Computed values

crystal	space group	method	result
Yb(OH)<sub>2</sub>Cl	Pnma	r²SCAN+rVV10	slope of E<sub>g</sub> versus pressure 36.7 meV/GPa; theoretical band gap volume deformation potential -2.22 eV; theoretical direct-gap volume deformation potential a<sub>V</sub> -2.35 eV; normalized volume derivative of the magnetic moment, (V/M)(dM/dV) -0.02; incompressibility K 60.4 GPa
K<sub>6</sub>InF<sub>12</sub>	R-3	r²SCAN	slope of E<sub>g</sub> versus pressure 1.5 meV/GPa; theoretical band gap volume deformation potential -0.04 eV; theoretical direct-gap volume deformation potential a<sub>V</sub> 0.00 eV; normalized volume derivative of the magnetic moment, (V/M)(dM/dV) 0.02; incompressibility K 28.1 GPa
Li<sub>2</sub>Cu<sub>2</sub>O(SO<sub>4</sub>)<sub>2</sub>	P4<sub>2</sub>	r²SCAN	slope of E<sub>g</sub> versus pressure 0.9 meV/GPa; theoretical band gap volume deformation potential -0.03 eV; theoretical direct-gap volume deformation potential a<sub>V</sub> -0.09 eV; normalized volume derivative of the magnetic moment, (V/M)(dM/dV) 0.01; incompressibility K 36.9 GPa
Ag(O<sub>2</sub>)F	Cmcm	r²SCAN+rVV10	slope of E<sub>g</sub> versus pressure -127 meV/GPa; theoretical band gap volume deformation potential 1.93 eV; theoretical direct-gap volume deformation potential a<sub>V</sub> 0.93 eV; normalized volume derivative of the magnetic moment, (V/M)(dM/dV) 0.65; incompressibility K 15.3 GPa
CsWCl<sub>6</sub>	C2/c	r²SCAN+U+rVV10	slope of E<sub>g</sub> versus pressure -50.0 meV/GPa; theoretical band gap volume deformation potential 0.74 eV; theoretical direct-gap volume deformation potential a<sub>V</sub> 0.66 eV; normalized volume derivative of the magnetic moment, (V/M)(dM/dV) 0.02; incompressibility K 14.8 GPa
C14H12Cl6Si2	P-1	r²SCAN+rVV10	slope of E<sub>g</sub> versus pressure -74.7 meV/GPa; theoretical band gap volume deformation potential 0.75 eV; theoretical direct-gap volume deformation potential a<sub>V</sub> 1.27 eV; incompressibility K 10.0 GPa
YAgP<sub>2</sub>S<sub>6</sub>	P-31c	r²SCAN+rVV10	slope of E<sub>g</sub> versus pressure -55.6 meV/GPa; theoretical band gap volume deformation potential 1.32 eV; theoretical direct-gap volume deformation potential a<sub>V</sub> 0.95 eV; incompressibility K 23.7 GPa
InOF	P4<sub>1</sub>2<sub>1</sub>2	r²SCAN	slope of E<sub>g</sub> versus pressure 39.7 meV/GPa; theoretical band gap volume deformation potential -5.00 eV; theoretical direct-gap volume deformation potential a<sub>V</sub> -5.00 eV; incompressibility K 126 GPa
CrTi<sub>2</sub>O<sub>5</sub>	P-1	r²SCAN+U	slope of E<sub>g</sub> versus pressure -12.5 meV/GPa; theoretical band gap volume deformation potential 2.54 eV; theoretical direct-gap volume deformation potential a<sub>V</sub> 2.38 eV; normalized volume derivative of the magnetic moment, (V/M)(dM/dV) 0.28; incompressibility K 203 GPa
PbMgF<sub>6</sub>	R-3	r²SCAN	slope of E<sub>g</sub> versus pressure 11.3 meV/GPa; theoretical band gap volume deformation potential -0.22 eV; theoretical direct-gap volume deformation potential a<sub>V</sub> -0.62 eV; incompressibility K 19.7 GPa
Ba<sub>2</sub>YInS<sub>5</sub>	Cmc2<sub>1</sub>	r²SCAN+rVV10	slope of E<sub>g</sub> versus pressure -14.0 meV/GPa; theoretical band gap volume deformation potential 0.60 eV; theoretical direct-gap volume deformation potential a<sub>V</sub> 0.60 eV; incompressibility K 42.9 GPa
hulsite (Fe<sub>3</sub>O<sub>2</sub>(BO<sub>3</sub>))	-	r²SCAN+U	slope of E<sub>g</sub> versus pressure -9.6 meV/GPa; theoretical band gap volume deformation potential 1.65 eV; theoretical direct-gap volume deformation potential a<sub>V</sub> 1.65 eV; normalized volume derivative of the magnetic moment, (V/M)(dM/dV) 0.10; incompressibility K 173 GPa